First-principles data

GGA-PBEsol run on Pd9AgZn2 (P4/mmm), neutral Pd vacancy (site 2 of 4), 48-atom cell finished: density of states N(E) averaged over approximately EF ± 0.4 eV = 0.854 states/eV per atom